amorphous form of InGaZnO4, Ga atom (bonded to 4 O; 3.37 Å from the defect) (the lower in shift of 2 such) at interstitial H (charge -1; as a hydroxyl; nearest metals Ga at 2.5 Å, Ga at 2.5 Å, Zn at 2.6 Å, Zn at 3.0 Å and In at 3.3 Å); r²SCAN (remark: not checked against measurements; a learned potential made the glass; it may ionize in a larger cell; metals trap two of the electrons, and in HSE06 such forms are almost never as stable as charge +1; includes a lasting rearrangement of the glass; without the cell's charged background, about 0.2 eV higher per unit of positive charge; with the core hole its sign may differ); initial-state ΔBE(Ga 1s) vs. the Ga mean in the defect-free film: -0.35 eV; Ga 1s binding energy shift in the initial-state approximation, relative to the same atom without the defect: -0.41 eV